Computed values

PET-OMat-S (machine-learned potential) run on InNbS₄ (R3̄m) finished: K_0 = 78 GPa
WC run on Zr3TiN4 (P4/mmm) finished: calculated energy gap = 0.00 eV
GGA-PBE run on Ti₂NbTa₂C₅ (R3m) finished: DOS within ~0.2 eV of E_F = 0.310 states/eV per atom
GGA-PBE run on ordered Hg₀.₅Zn₀.₅S₀.₅Se₀.₅ (R3m) (remark: doubtful) finished: elastic modulus C44 = 17.93 GPa, Poisson's ratio (Voigt–Reuss–Hill average) = 0.339, longitudinal wave speed c_L in a polycrystal = 3.510 km s⁻¹, transverse sound velocity v_t of the polycrystalline aggregate = 1.734 km s⁻¹, elastic-constant Debye temperature T_D = 198.0 K